Computed values

compound & system & theory & remark & transition level above valence band (0/-1) [eV] & transition level below conduction band (0/-1) [eV] \\
\hline
cubic scandia & Sr$_\text{Sc}$ defect, on the 8a site with 6 O neighbours at a mean 2.12 Å & r2SCAN with HSE06 band edges + a polaron self-interaction correction & a lower state may be missing; a charge may not be stable; the host's gap may be too narrow; the carriers probably lie mostly on the host's atoms; this method missed its lab check & 0.98 & 4.71 \\